Computed values

Al1 As1 Bi1 In1 (space group R3m, No. 160), Si substitutional on As, 1 in every 7 substituted by PET-OMat-S (machine-learned potential) => substitutional energy 1.2 eV
GaAlAs2 (space group Pmn21), (100) surface, 8.0 Å film by DFT (PBEsol) => electron affinity (EA) 4.2 eV
cubic strontium titanate (space group Pm-3m, No. 221), vanadium substitutional on Ti, 12.5% V substitution by DFT (PBEsol) => lattice parameter along the a axis 3.883 Å, average bond length at the dopant site (6 nearest neighbors) 1.907 Å, ΔV/V (per-atom volumes) -0.737 %
InGaAl2O6 (space group R3) by DFT (PBEsol) => calculated largest spacing between adjacent energy levels near the Fermi level 2.902 eV, calculated HOMO-LUMO gap 2.902 eV
S7 Se1 Sn3 Ti1, neutral Se on the S site (site 3 of 5) in a sheet, calculated in a cell of 36 atoms by HSE03 => electron affinity (EA) 5.8 eV
Au1 Pd1 (11-20) (space group P-6m2, No. 187), t_film = 8.4 Å by DFT (PBE) (remark: doubtful: it includes the strain energy of another functional's geometry) => surface energy γ 1.3 J/m²
Al1 Ga2 P3 (11-20) (space group P3m1, No. 156), t_film = 5.8 Å by HSE06@PBE => calculated bandgap 1.2 eV
In2GaAlN4 (space group Pm), neutral Al vacancy, 32-atom cell by hybrid DFT (HSE06) (remark: doubtful) => calculated largest spacing between adjacent energy levels near the Fermi level 0.528 eV